Computed values

According to r²SCAN, NiAgZn₄ (C2/m) has a ρλ figure of merit along the worst transport axis of 11.8 ×10⁻¹⁶ Ω m².
According to r²SCAN, VW (Imma) has a ρλ figure of merit along the worst transport axis of 8.30 ×10⁻¹⁶ Ω m².
At the r²SCAN level, Zr₃PdCu₂ (P4/mmm) shows a ρλ figure of merit along the worst transport axis of 19.7 ×10⁻¹⁶ Ω m².
At the r²SCAN level, CeNi₄B (P6/mmm) shows a ρλ figure of merit along the worst transport axis of 25.3 ×10⁻¹⁶ Ω m².
According to r²SCAN, Ti₃Rh₂ (P4/mmm) has a ρλ figure of merit along the worst transport axis of 25.0 ×10⁻¹⁶ Ω m².
According to r2SCAN+rVV10, Ca₂BiSb (R3m) has a ρλ figure of merit along the worst transport axis of 518 ×10⁻¹⁶ Ω m².
According to r2SCAN+rVV10, La₅BiTe₅ (C2/m) has a ρλ figure of merit along the worst transport axis of 42.5 ×10⁻¹⁶ Ω m².
At the r²SCAN level, Zr₆AgAu (I4/mmm) shows a ρλ figure of merit along the worst transport axis of 27.3 ×10⁻¹⁶ Ω m².
At the r²SCAN level, NiAu₄Zn₂ (I4/mmm) shows a ρλ figure of merit along the worst transport axis of 33.4 ×10⁻¹⁶ Ω m².
According to r²SCAN, Ca₄CuAl₃ (Pmm2) has a ρλ figure of merit along the worst transport axis of 120 ×10⁻¹⁶ Ω m².
At the r2SCAN+rVV10 level, ThSb₂ (thorium diantimonide) (P4/nmm) shows a ρλ figure of merit along the worst transport axis of 44.6 ×10⁻¹⁶ Ω m².
At the r²SCAN level, Ba₂Ir₃ZnSn₄ (P4̄m2) shows a ρλ figure of merit along the worst transport axis of 37.0 ×10⁻¹⁶ Ω m².